{"compound": "MgPb2S2Se", "space_group": "P-3m1", "system": "+1% (0001) biaxial strain", "method": "PBEsol", "remark": "without LO-TO splitting", "highest optical phonon frequency at Γ [1/cm]": 241}
{"compound": "zinc-blende AlP", "space_group": "F-43m", "system": "+2.25% biaxial strain in the (001) plane", "method": "r2SCAN", "remark": "without LO-TO splitting", "highest optical phonon frequency at Γ [1/cm]": 428, "experimental value": "unstrained AlP (F-43m): zone-centre TO phonon = 54.6 meV (300 K)"}
{"compound": "Zn2AgAl", "space_group": "F-43m", "method": "PBE", "remark": "without LO-TO splitting", "highest optical phonon frequency at Γ [1/cm]": 182}
{"compound": "Ga2InN3", "space_group": "I-4m2", "system": "+2% strain along the [001] axis, no transverse cell relaxation", "method": "GFN1-xTB (tight binding)", "remark": "without LO-TO splitting", "highest optical phonon frequency at Γ [1/cm]": 460}